Formula  Space group  Functional  Largest component of the Pockels tensor [pm/V]  Maximum electro-optic figure of merit n³r [pm/V]  Maximum electro-optic figure of merit n³r/ε (ε along the field) [pm/V]
BeS  R3m  DFT-r2SCAN  0.29  3.19  0.45